Calculated properties

With r2SCAN+rVV10, we obtain for the reaction HCl(g) → HCl(surface, split or whole) on initially clean α-MoO3(010) surface after adsorption of 0.8 HCl molecules per nm² (in-plane supercell area: 1.29 nm2) (remark: not checked against measurements; the slab may be too thin) a mean reaction energy (from zero up to this coverage) of -0.19 eV.
With RPBE//r2SCAN+rVV10, we obtain for the reaction O(g) → O(surface) on ZrN(100) slab, initially bare, with O surface coverage of 4.8 atoms per square nanometre (in-plane supercell area: 0.84 nm2) (remark: not checked against measurements; a rebuilt layer, which a real surface needn't reach) a mean reaction energy (from zero up to this coverage) of -6.63 eV.
With RPBE//r2SCAN+rVV10, we obtain for the reaction 1/2 F2(g) → F(surface) on F adsorbed on clean Rh(111), coverage 4.0 nm⁻² (in-plane supercell area: 0.75 nm2) (remark: r2SCAN+rVV10 missed its lab check; r2SCAN+rVV10's magnetism here may be an artefact) a mean reaction energy (from zero up to this coverage) of -2.22 eV and a mean reaction energy (from 1.3 per nm² up to this coverage) of -2.23 eV.
With r2SCAN+rVV10, we obtain for the reaction HBr(g) → HBr(surface, split or whole) on initially clean β-Si3N4(10-10) surface after adsorption of 3.0 HBr molecules per nm² (in-plane supercell area: 1.32 nm2) (remark: not checked against measurements; a rebuilt layer, which a real surface needn't reach) a mean reaction energy (from zero up to this coverage) of -4.22 eV and a mean reaction energy (from 2.3 per nm² up to this coverage) of -3.80 eV.
Calculations on the reaction H(surface) + HF(g) → F(surface) + H2(g) on Ge(100)-(2×1):H (one H on each dimer atom) with 4.7 H per nm² replaced by F (in-plane supercell area: 1.28 nm2) with rev-vdW-DF2//r2SCAN+rVV10 (remark: r2SCAN+rVV10 missed its lab check on metals) yield a mean reaction energy (from zero up to this coverage) of -0.32 eV and a mean reaction energy (from 3.1 per nm² up to this coverage) of -0.22 eV.
Calculations on the reaction O(surface) + 2 HCl(g) → 2 Cl(surface) + H2O(g) on hexagonal La2O3(0001), initially bare, with 0.8 O per nm² each replaced by 2 Cl (in-plane supercell area: 1.20 nm2) with RPBE//r2SCAN+rVV10 (remark: not checked against measurements) yield a mean reaction energy (from zero up to this coverage) of -1.76 eV.
With RPBE//r2SCAN+rVV10, we obtain for the reaction OH(surface) + HF(g) → F(surface) + H2O(g) on hydroxylated MgO(111) with 6.6 of its 13.1 bridging OH groups per nm² replaced by F (in-plane supercell area: 0.92 nm2) (remark: not checked against measurements) a mean reaction energy (from zero up to this coverage) of -0.94 eV and a mean reaction energy (from 3.3 per nm² up to this coverage) of -0.86 eV.
With r2SCAN+rVV10, we obtain for the reaction 1/2 Cl2(g) → Cl(surface) on initially bare Au(111), after adsorbing 10.3 Cl per nm² (0.87 nm² cell) (remark: this method missed its lab check; a rebuilt layer, which a real surface needn't reach) a mean reaction energy (from zero up to this coverage) of -1.00 eV and a mean reaction energy (from 6.9 per nm² up to this coverage) of -0.60 eV.
Calculations on the reaction H2O(g) → O(surface) + H2(g) on TaN(100) slab (cubic polymorph), initially bare, with O surface coverage of 20.8 atoms per square nanometre (in-plane supercell area: 0.77 nm2) with rev-vdW-DF2//r2SCAN+rVV10 (remark: not checked against measurements; a rebuilt layer, which a real surface needn't reach; r2SCAN+rVV10's magnetism here may be an artefact; the slab may be too thin; the starting surface has a lower form) yield a mean reaction energy (from zero up to this coverage) of -1.68 eV.
Calculations on the reaction H(surface) + HBr(g) → Br(surface) + H2(g) on 4H-SiC(0001) (top Si atoms each bonded to one H) after replacing 3.1 H/nm² with Br (in-plane supercell area: 0.98 nm2) with rev-vdW-DF2//r2SCAN+rVV10 (remark: r2SCAN+rVV10 missed its lab check on metals; on the hexagonally stacked one of this polytype's two terraces) yield a mean reaction energy (from zero up to this coverage) of -0.91 eV and a mean reaction energy (from 1.0 per nm² up to this coverage) of -0.91 eV.
Calculations on the reaction HF(g) → HF(surface, split or whole) on initially bare tetragonal SrTiO3(001), SrO-ended, after adsorbing 2.5 HF per nm² (1.21 nm² cell) with RPBE//r2SCAN+rVV10 (remark: not checked against measurements) yield a mean reaction energy (from zero up to this coverage) of -1.84 eV and a mean reaction energy (from 0.8 per nm² up to this coverage) of -1.78 eV.
With RPBE//r2SCAN+rVV10, we obtain for the reaction H2O(g) → O(surface) + H2(g) on O adsorbed on clean Pd(111), coverage 22.9 nm⁻² (in-plane supercell area: 0.79 nm2) (remark: r2SCAN+rVV10 missed its lab check; a rebuilt layer, which a real surface needn't reach; its electronic state is in doubt; r2SCAN+rVV10's magnetism here may be an artefact) a mean reaction energy (from zero up to this coverage) of 2.05 eV.
Calculations on the reaction F(g) → F(surface) on F-passivated Si(111) slab, one F per top Si atom, with 1.7 F per square nanometre adsorbed on it (in-plane supercell area: 1.15 nm2) with r2SCAN+rVV10 (remark: this method missed its lab check on metals; a rebuilt layer, which a real surface needn't reach) yield a mean reaction energy (from zero up to this coverage) of -4.30 eV.
With RPBE//r2SCAN+rVV10, we obtain for the reaction O(surface) + 1/2 S2(g) → S(surface) + 1/2 O2(g) on initially bare bixbyite Y2O3(111), after replacing 6.2 O per nm² by S (1.94 nm² cell) (remark: not checked against measurements; a rebuilt layer, which a real surface needn't reach) a mean reaction energy (from zero up to this coverage) of 1.75 eV.
With RPBE//r2SCAN+rVV10, we obtain for the reaction O(surface) + 2 HF(g) → 2 F(surface) + H2O(g) on fluorinated monoclinic HfO2(001) surface bearing 7.6 bridging F/nm², after 1.9 O/nm² were each substituted by 2 F (in-plane supercell area: 1.05 nm2) (remark: not checked against measurements; a rebuilt layer, which a real surface needn't reach; the starting surface has a lower form) a mean reaction energy (from zero up to this coverage) of -1.34 eV and a mean reaction energy (from 0.9 per nm² up to this coverage) of -1.27 eV.
With r2SCAN+rVV10, we obtain for the reaction O(surface) + Br2(g) → 2 Br(surface) + 1/2 O2(g) on initially bare monoclinic WO3(001), after replacing 0.9 O per nm² by 2 Br each (1.08 nm² cell) (remark: not checked against measurements) a mean reaction energy (from zero up to this coverage) of 0.89 eV.
Calculations on the reaction H2O(g) → O(surface) + H2(g) on rearranged form of bare C54-TiSi2(001), after adsorbing 5.1 O per nm² (1.57 nm² cell) with rev-vdW-DF2//r2SCAN+rVV10 (remark: not checked against measurements; a rebuilt layer, which a real surface needn't reach) yield a mean reaction energy (from zero up to this coverage) of -1.63 eV.
With r2SCAN+rVV10, we obtain for the reaction 1/2 I2(g) → I(surface) on initially bare Ru(0001), after adsorbing 1.3 I per nm² (0.76 nm² cell) (remark: this method missed its lab check) a mean reaction energy (from zero up to this coverage) of -2.75 eV.
With r2SCAN+rVV10, we obtain for the reaction OH(surface) + 1/2 F2(g) → F(surface) + 1/2 O2(g) + 1/2 H2(g) on partially F-exchanged GaN(10-10) (2.0 OH per nm² replaced by F), originally with one OH on each top Ga and one H on each top N (in-plane supercell area: 0.99 nm2) (remark: not checked against measurements) a mean reaction energy (from zero up to this coverage) of -0.59 eV.
With r2SCAN+rVV10, we obtain for the reaction 1/2 I2(g) → I(surface) on I adsorbed on clean W(110), coverage 3.5 nm⁻² (in-plane supercell area: 0.85 nm2) (remark: this method missed its lab check) a mean reaction energy (from zero up to this coverage) of -2.73 eV and a mean reaction energy (from 1.2 per nm² up to this coverage) of -2.71 eV.
With rev-vdW-DF2//r2SCAN+rVV10, we obtain for the reaction HCl(g) → HCl(surface, split or whole) on (001)-oriented anatase-phase TiO2 with HCl adsorbed on its previously bare surface at an areal density of 5.5 nm⁻² (in-plane supercell area: 1.28 nm2) (remark: not checked against measurements; a rebuilt layer, which a real surface needn't reach; the starting surface has a lower form) a mean reaction energy (from zero up to this coverage) of -1.33 eV and a mean reaction energy (from 3.1 per nm² up to this coverage) of -0.81 eV.
Calculations on the reaction 1/2 Br2(g) → Br(surface) on Br adsorbed on clean Ag(111), coverage 10.4 nm⁻² (in-plane supercell area: 0.86 nm2) with rev-vdW-DF2//r2SCAN+rVV10 (remark: r2SCAN+rVV10 missed its lab check; a rebuilt layer, which a real surface needn't reach) yield a mean reaction energy (from zero up to this coverage) of -1.18 eV and a mean reaction energy (from 7.0 per nm² up to this coverage) of -0.78 eV.
With rev-vdW-DF2//r2SCAN+rVV10, we obtain for the reaction HBr(g) → Br(surface) + 1/2 H2(g) on (111) surface of CoSi2, terminated by a Si-Co-Si trilayer and initially bare, after adsorbing 12.8 Br per square nanometre (in-plane supercell area: 1.10 nm2) (remark: not checked against measurements; a rebuilt layer, which a real surface needn't reach) a mean reaction energy (from zero up to this coverage) of -0.87 eV.
Calculations on the reaction O(surface) + 1/2 S2(g) → S(surface) + 1/2 O2(g) on initially bare α-Al2O3(1-102), after replacing 0.8 O per nm² by S (in-plane supercell area: 1.22 nm2) with HSE06//r2SCAN+rVV10 (remark: not checked against measurements) yield a mean reaction energy (from zero up to this coverage) of 2.24 eV.